crystal & functional & density of states at the Fermi energy [per eV per atom] \\
\hline
A15 Nb$_{3}$Sn & PBEsol & 1.61 \\